Crystal; Space group; Case; Theory; Remark; Result
(11-20) intermetallic IrAg2CuAl4 surface; P3m1, no. 156; 6.3 Å thick film; r2SCAN+SOC; -; calculated electronic band gap 0.00 eV
RbNaCuP (rubidium sodium copper phosphide); P21/m, no. 11; -; GGA-PBEsol; doubtful; "mean clamped-ion dielectric constant 7.924; zero-frequency electronic refractive index (directional average) 2.815"
CsClF; I4/mmm; (110) surface, 9.0 Å film; HSE06 hybrid DFT; -; "mean NN distance 2.470 angstrom; slab thickness between the outermost nuclei 6.244 angstrom; minimum nearest-neighbour distance 2.048 angstrom"
intermetallic Mg2Pd8Zn; Cmmm, no. 65; lithium-for-magnesium substitution (Li(Mg)), 1 of 6 replaced; GGA-PBEsol; -; energy of substitution 0.98 eV
intermetallic ZnLaSn; I4/mmm, no. 139; -; GGA-PBEsol; doubtful: it relaxed to a cell whose proportions differ from the given one's by over 8%; "DOS within ~0.4 eV of EF 0.582 states/eV per atom; G_Hill 33.61 GPa; Young's modulus (Voigt–Reuss–Hill average) 85.41 GPa; Poisson's ratio (Voigt–Reuss–Hill average) 0.271; vL (polycrystal) 3.892 km/s; shear sound speed (polycrystalline) 2.183 km/s"
ordered Sr0.5Ca0.5PdP; Pmm2, no. 25; -; r2SCAN meta-GGA; doubtful: the cell and its end members may not have kept one structure; E_mix (ref. CaPdP and SrPdP, both Pmc21) 13.58 meV atom⁻¹
La8RuIrPt2; P2/m; Ag substituting for Pt, 1 in 8; GGA-PBEsol; -; "lattice parameter a 6.686 angstrom; length of lattice vector b 8.487 angstrom; cell parameter along the c axis 6.831 angstrom; mean distance between the dopant and its 6 nearest neighbours 3.053 angstrom; ΔV_atom/V_atom 0.087 %"
FIrS; P3m1, no. 156; 2D form, number of layers: 1; rev-vdW-DF2; doubtful; CBM depth below vacuum 3.99 eV
(1 0 0) AsS2Y3 surface; Immm, no. 71; 5.9 Å thick film; mBEEF; -; DOS within ~0.2 eV of EF 0.386 states/eV per atom
intermetallic PtNiCu2; I-4m2, no. 119; neutral copper vacancy (V(Cu)) (site 1 of 2), simulation box of 32 atoms; GGA-PBEsol; -; "DOS within ~0.4 eV of EF 1.189 states/eV per atom; spin polarization ratio near the Fermi energy -16.69 %; net magnetic moment of the simulation cell (spin only) 2.887 Bohr magnetons; maximum spin magnetic moment on a single atom 0.342 Bohr magnetons"
BaLa2ZnS5 (barium lanthanum zinc sulfide); I4/mcm, no. 140; yttrium-for-lanthanum substitution (Y(La)), 1 of 8 replaced; r2SCAN meta-GGA; -; energy of substitution 0.56 eV
intermetallic Sr2Ag3GaSn4; P-4m2, no. 115; -; r2SCAN meta-GGA; -; "lattice parameter a 4.564 angstrom; cell parameter along the c axis 12.17 angstrom; ρ_calc 6.835 g/cm3; mean NN distance 2.917 angstrom; Ga–neighbour distance averaged over the 4 closest atoms 2.807 angstrom"
(1 0 0) intermetallic W2CoPt surface; I4/mmm, no. 139; 5.6 Å thick film; r2SCAN+rVV10; -; surface energy per unit area 3.77 J/m2
A15 Mo3Al; Pm-3n; Re substituting for Mo, 1 in 24; MS0; -; DOS within ~0.4 eV of EF 0.449 states/eV per atom
intermetallic IrRuRh3Pt2; Cm, no. 8; -; GGA-PBEsol; -; calculated electronic band gap 0.00 eV
(1 1 0) intermetallic ZrCd surface; P4/nmm, no. 129; 8.7 Å thick film; r2SCAN meta-GGA; -; work function 3.69 eV
Fe2NiTe2; Ibam; sheet, 2 layers; rVV10; -; cleaving energy 0.52 J/m2
AsGa2In5P6; R3m, no. 160; neutral interstitial phosphorus (P(i)), supercell size: 42 atoms, reference: pure elements; TM; doubtful: it includes the strain energy of another functional's geometry; formation energy E_f 2.25 eV
intermetallic Zr6GaBi; Pm-3, no. 200; mercury-for-gallium substitution (Hg(Ga)), 1 of 4 replaced; HSE06 hybrid DFT; -; energy of substitution 0.23 eV
MgMo3S4; P-1; Se substituting for S (site 3 of 4), 1 in 16; HSE06 hybrid DFT; -; energy of substitution 0.31 eV
AcZnPO; P4/nmm; S substituting for P, 1 in 8; BEEF-vdW; doubtful; energy of substitution -0.46 eV
BaGaSnH (barium gallium tin hydride); P3m1, no. 156; (11-20)-oriented surface, 4.5 Å thick film; GGA-PBEsol; -; surface energy per unit area 0.74 J/m2
TaPd2Au; Fmmm; -; EAM (force field); -; "c11 169.2 GPa; c12 227.3 GPa; c13 165.7 GPa; c33 215.1 GPa; c44 51.16 GPa"
Ru2NiAl2; I4mm; neutral Al vacancy (8-fold site), 25-atom cell, from the pure elements; DFT-LDA; doubtful: it includes the strain energy of another functional's geometry; formation energy E_f 4.17 eV
ZrCo2P2 (zirconium cobalt phosphide); Fmmm, no. 69; -; SevenNet-0 (machine-learned potential); -; cell volume per atom 13.1 Å³/atom
intermetallic LaRuIn; P31m, no. 157; neutral ruthenium vacancy (V(Ru)) (next to 3 In and 6 La), simulation box of 27 atoms; r2SCAN meta-GGA; -; "average outward relaxation of the first-neighbor shell around the defect 0.068 angstrom; largest atomic shift in the host crystal 0.114 angstrom"
Zr2TiGeO8; C222; Nb substituting for Ti, 1 in 4; HSE06 hybrid DFT; doubtful: the result may owe much to the strain of another method's geometry; "calculated largest spacing between adjacent energy levels near the Fermi level 3.642 eV; calculated HOMO-LUMO energy gap ΔEHL 0.316 eV"
intermetallic Ni6ZnAl8; R-3, no. 148; copper-for-aluminum substitution (Cu(Al)) (11-fold site), 1 of 16 replaced; r2SCAN meta-GGA; -; "lattice parameter a 6.920 angstrom; cell parameter along the c axis 14.61 angstrom; mean distance between the dopant and its 11 nearest neighbours 2.629 angstrom; ΔV_atom/V_atom -0.518 %"
K2NaNbO4 (potassium sodium niobium oxide); I-4, no. 82; (1 0 0)-oriented surface, 14.3 Å thick film; vdW-DF2; -; VBM depth below vacuum 5.51 eV
intermetallic Ca3Ag2Al7; R-3m, no. 166; -; N12-SX; -; calculated electronic band gap 0.00 eV
ordered RuGe0.5Si0.5; P21, no. 4; -; r2SCAN meta-GGA; -; minimum nearest-neighbour distance 2.396 angstrom
(1 1 0) intermetallic Pt5Ag surface; P4/mmm, no. 123; 7.8 Å thick film; HSE06 hybrid DFT; doubtful; DOS within ~0.2 eV of EF 0.817 states/eV per atom